Q: What does r²SCAN ΔSCF on HSE06 geometries give for an O atom (bonded to 3 Hf at 2.06 to 2.19 Å; 3.7 Å from the defect's centre; 1.9 Å into the amorphous HfO2 from the interface) at a Ge dangling bond (backed by three Ge) (charge 0; spin moment 1 μB; 0.4 Å into the Ge from the interface) in a stack of HfO2 layer on the (001) surface of germanium (remark: atoms' shifts narrowly missed their lab check; one small model of the interface; the mean of any spin-split line; includes a wider rearrangement of the stack)?
A: The core-level O 1s binding-energy shift (relative to the same atom without the defect) is 0.28 eV.

Q: What does HSE06 ΔSCF on r²SCAN geometries give for an O atom (of a hydroxyl; neighbours Zn at 2.04 Å (which has 5 O), Zn at 2.10 Å (4 O), Zn at 2.15 Å (4 O), In at 2.63 Å (4 O); H at 0.988 Å; 0.99 Å from the defect) at interstitial H (charge -1; as a hydroxyl; nearest metals Zn at 2.3 Å, Zn at 2.4 Å, Zn at 2.5 Å, Zn at 2.5 Å and Zn at 2.5 Å) in amorphous In-Zn oxide (In:Zn = 1:3) (remark: a learned potential made the glass; it may ionize in a larger cell; metals trap two of the electrons, and in HSE06 such forms are almost never as stable as charge +1; without the cell's charged background, about 0.2 eV higher per unit of positive charge)?
A: The core-level O 1s binding-energy shift (relative to its element's mean in the defect-free film) is 1.30 eV.